Compound; Symmetry; System; Theory; Theoretical bandgap energy [eV]
Ag2Al6MoNi; No. 38; external pressure of 9 GPa; vdW-DF-cx; 0.00
Ag2MnSO6; R3; -; PBE0-1/3; 4.26